PtSeS [P2/m], P2/m ordering, 58% unlike pairs by r2SCAN+D3(BJ) => configurational energy relative to the ordered P2/m structure containing 67% unlike pairs 1.853 meV atom⁻¹